Computed values

Ta2Nb2Pt in Cm, +3.6% uniaxial strain along [010], other dimensions held / HISS / calculated band gap: 0.00 eV
YAl3O6 in R3, +0.75% uniaxial strain along [0001] / HISS / calculated smallest direct gap: 8.188 eV / energy relative to the unstrained cell: 0.479 meV/atom / uniaxial stress, positive in tension: 2.248 GPa